Simulation summary

Calculations on the (100) surface of Au2Ag3 in Fdd2 (9.7 Å film) with HSEsol (remark: doubtful: it includes the strain energy of another functional's geometry) yield a specific surface energy of 0.83 J/m2.

With rev-vdW-DF2, we obtain for the (001) surface of Ba4PoI4 in C2/m (10.4 Å film) (remark: doubtful: it includes the strain energy of another functional's geometry) a specific surface energy of 0.21 J/m2.

Calculations on a (110)-oriented La<sub>5</sub>AgZn<sub>4</sub> surface in P4/mmm, #123 (7.9 Å slab) with HSE12s (remark: doubtful: it includes the strain energy of another functional's geometry) yield a specific surface energy of 0.82 J/m2.

Calculations on a (100)-oriented K<sub>2</sub>CaSn<sub>2</sub>S<sub>4</sub> surface in C2/m, #12 (19.5 Å slab) with r2SCAN+D3(BJ) yield a specific surface energy of 0.38 J/m2.

With GGA-PBEsol, we obtain for a (100)-oriented orthorhombic AgAlO<sub>2</sub> surface (8.0 Å slab) a specific surface energy of 1.13 J/m2.

Calculations on a (100)-oriented Ca<sub>2</sub>Pd<sub>2</sub>Ge surface in C2/c, #15 (9.4 Å slab) with rMS-RPBEl (remark: doubtful: it includes the strain energy of another functional's geometry) yield a specific surface energy of 0.81 J/m2.

With r²SCAN, we obtain for a (11-20)-oriented Ba<sub>4</sub>N<sub>2</sub>HBr surface in R-3m, #166 (10.0 Å slab) a specific surface energy of 0.53 J/m2.

Calculations on a (010)-oriented La<sub>2</sub>PtCuGe<sub>4</sub> surface in Amm2, #38 (4.3 Å slab) with PET-MAD-S 1.6 (machine-learned potential) yield a specific surface energy of 1.03 J/m2.

With PET-MAD-S 1.6 (machine-learned potential), we obtain for a (100)-oriented CdSn<sub>4</sub>Se<sub>5</sub> surface in I4/m, #87 (9.3 Å slab) a specific surface energy of 0.27 J/m2.

Calculations on a (100)-oriented Zr<sub>4</sub>NbN<sub>4</sub> surface in I4/m, #87 (14.1 Å slab) with HSEsol (remark: doubtful: it includes the strain energy of another functional's geometry) yield a specific surface energy of 2.36 J/m2.

Calculations on a (001)-oriented Pt<sub>3</sub>Ag<sub>2</sub> surface in I4/mmm, #139 (10.1 Å slab) with HSE (remark: doubtful: it includes the strain energy of another functional's geometry) yield a specific surface energy of 0.88 J/m2.

With SevenNet-l3i5 (machine-learned potential), we obtain for a (100)-oriented NbPd<sub>4</sub> surface in I4/m, #87 (6.2 Å slab) a specific surface energy of 1.69 J/m2.

Calculations on the (11-20) surface of Ti4CuGaN2 in P-6m2 (4.4 Å film) with PET-OMat-S (machine-learned potential) yield a specific surface energy of 2.02 J/m2.

Calculations on a (101)-oriented CaBi<sub>2</sub>F<sub>8</sub> surface in I4/mmm, #139 (10.0 Å slab) with r²SCAN yield a specific surface energy of 0.32 J/m2.

Calculations on a (101)-oriented ScV<sub>2</sub>Ga<sub>4</sub> surface in I4/mmm, #139 (12.0 Å slab) with WC (remark: doubtful: it includes the strain energy of another functional's geometry) yield a specific surface energy of 1.72 J/m2.

Calculations on the (100) surface of Zr2TiSi2 in P4/mbm (3.4 Å film) with GAM (remark: doubtful: it includes the strain energy of another functional's geometry) yield a specific surface energy of 2.85 J/m2.

Calculations on a (100)-oriented ordered PbS<sub>0.5</sub>Se<sub>0.5</sub> surface in Pmn2<sub>1</sub>, #31 (8.6 Å slab) with WC (remark: doubtful: it includes the strain energy of another functional's geometry) yield a specific surface energy of 0.34 J/m2.

With PET-OMat-S (machine-learned potential), we obtain for a (10-11)-oriented Ti<sub>4</sub>C surface in R-3m, #166 (10.3 Å slab) a specific surface energy of 1.84 J/m2.

With r2SCAN+SOC, we obtain for a (110)-oriented TiPdZnAl surface in F-43m, #216 (4.4 Å slab) a specific surface energy of 1.54 J/m2.

Calculations on the (110) surface of LaY5Al4 in P4/mmm (10.0 Å film) with HSE (remark: doubtful: it includes the strain energy of another functional's geometry) yield a specific surface energy of 1.07 J/m2.

Calculations on a (100)-oriented Cu<sub>2</sub>InAlS<sub>4</sub> surface in I-42m, #121 (8.1 Å slab) with r²SCAN yield a specific surface energy of 0.96 J/m2.

Calculations on the (101) surface of AgSn4 in P4/nbm (6.6 Å film) with SOGGA (remark: doubtful: it includes the strain energy of another functional's geometry) yield a specific surface energy of 0.59 J/m2.

With DFT-LDA, we obtain for a (11-20)-oriented Ga<sub>4</sub>AlAs<sub>4</sub>Sb surface in R3m, #160 (8.1 Å slab) (remark: doubtful: it includes the strain energy of another functional's geometry) a specific surface energy of 0.75 J/m2.

With r²SCAN, we obtain for a (101)-oriented Hf<sub>4</sub>MoGe<sub>3</sub> surface in I4/mcm, #140 (9.3 Å slab) a specific surface energy of 1.90 J/m2.

Calculations on a (100)-oriented ordered In<sub>0.6</sub>Ga<sub>0.4</sub>As surface in C2, #5 (18.7 Å slab) with MACE-MPA-0 (machine-learned potential) yield a specific surface energy of 0.74 J/m2.

With GGA-PBEsol, we obtain for a (110)-oriented WRh<sub>4</sub>Pt<sub>4</sub> surface in I4/mmm, #139 (11.5 Å slab) a specific surface energy of 2.45 J/m2.

Calculations on a (100)-oriented Sr<sub>2</sub>Zn<sub>3</sub>As<sub>2</sub>O<sub>2</sub> surface in I4/mmm, #139 (4.1 Å slab) with vdW-DF-C09 (remark: doubtful: it includes the strain energy of another functional's geometry) yield a specific surface energy of 1.17 J/m2.

Calculations on the (10-10) surface of Hf6CuTe2 in P-62m (6.5 Å film) with HSE (remark: doubtful: it includes the strain energy of another functional's geometry) yield a specific surface energy of 1.39 J/m2.

Calculations on the (101) surface of Sr3Au2Sn in P4/mmm (10.8 Å film) with PET-MAD-S 1.6 (machine-learned potential) yield a specific surface energy of 0.82 J/m2.

Calculations on a (100)-oriented SrCl<sub>4</sub> surface in P-1, #2 (5.1 Å slab) with r²SCAN yield a specific surface energy of 0.17 J/m2.

Experimentally, Al2O3 (phase not stated) has a mean surface energy of 0.905 J/m² (polycrystal). With rigid-ion Morse (force field), we obtain for a (10-10)-oriented Al<sub>2</sub>O<sub>3</sub> surface in P6<sub>3</sub>/mmc, #194 (10.5 Å slab) a specific surface energy of 2.58 J/m2.

Calculations on the (100) surface of NiPS in P21/c (11.0 Å film) with HISS (remark: doubtful: it includes the strain energy of another functional's geometry) yield a specific surface energy of 0.18 J/m2.